DFT results

Fe at the coincidence interface of Ru(0001) with β-Si3N4(0001), one solute atom per 1.58 nm², matched at 25:3 surface cells, rotated by 30°, Si3N4 strained by 2.6% and 2.6% / PBEsol (remark: the same calculation in r2SCAN missed its lab check; an idealized interface, with no sites tried inside the Si3N4; the fracture surfaces are metastable; includes a transfer of charge that parted faces wouldn't have) / Rice-Wang change in the work of separation per solute atom (negative if embrittling) (solute on the Si3N4 fracture surface): 0.84 eV
wurtzite ZnS alloyed with Ca at 8.33% of the cation sites, stress-free, one quasi-random Zn44Ca4S48 cell / r²SCAN+rVV10 / mean Bader charge of Zn: 0.97 e / mean Bader charge of Ca: 1.50 e / mean Bader charge of S: -1.01 e